Computed values

Formula & System & Method & Remark & Result \\
\hline
Si(GeH3)(OH)F-GeH3 + H2O2 reaction in water (Si–Ge bond oxidation, cluster model of SiGe) & microsolvated by 3 additional H2O, c(etchant) = 1 mol/L, oxidation in multiple steps & ωB97M-V/SMD//B3LYP-D4 & this method missed its lab check; the change with temperature is unreliable; ωB97M-V's barriers for Ge and SiGe are far above those from measured etch rates & Gibbs energy barrier at 80 °C (largest rise from the reactants or any minimum reached first) 95.2 kJ/mol; log10 of the Eyring rate per bond in s⁻¹ (80 °C, 1 mol/L of etchant) -1.2 \\
Si–Si bond oxidation in SiF3-SiH(SiH3)2 (Si cluster model) by aqueous HO2⁻ & microsolvated by 3 additional H2O, c(etchant) = 1 mol/L, oxidation in multiple steps & ωB97M-V/SMD//B3LYP-D4 & this method missed its lab check; the change with temperature is unreliable; another path, with a much lower barrier, may be taken instead & Gibbs energy barrier at 80 °C (largest rise from the reactants or any minimum reached first) 44.1 kJ/mol; log10 of the Eyring rate per bond in s⁻¹ (80 °C, 1 mol/L of etchant) 6.3 \\
the aqueous oxidation of the Ge-Si bond of GeH3-SiH3 (a cluster model of SiGe) by peracetic acid with HF & 3 further explicit waters, etchant at 1 mol/L, its parts already together, one-step oxidation & ωB97M-V/SMD//B3LYP-D4 & this method missed its lab check; the change with temperature is unreliable; ωB97M-V's barriers for Ge and SiGe are far above those from measured etch rates & Gibbs energy barrier at 80 °C (largest rise from the reactants or any minimum reached first) 129.8 kJ/mol; log10 of the Eyring rate per bond in s⁻¹ (80 °C, 1 mol/L of preassociated etchant) -6.3 \\
aqueous reaction of water with the SiGe model cluster SiH(GeH3)2-OH that breaks the Si–O bond & model with 3 extra explicit waters, reacting associatively in pure water & ωB97M-V/SMD//B3LYP-D4 & this method missed its lab check; the change with temperature is unreliable & Gibbs energy barrier at 80 °C (largest rise from the reactants or any minimum reached first) 99.4 kJ/mol; log10 of the Eyring rate per bond in s⁻¹ (80 °C, in pure water) -1.8; Gibbs energy barrier at 160 °C (largest rise from the reactants or any minimum reached first) 113.1 kJ/mol; log10 of the Eyring rate per bond in s⁻¹ (160 °C, in pure water) -0.7 \\